DFT results

Crystal  Space group  Functional  Volume [Å3/atom]
LiCs2Cl3  Cmcm  r2SCAN meta-GGA  31.7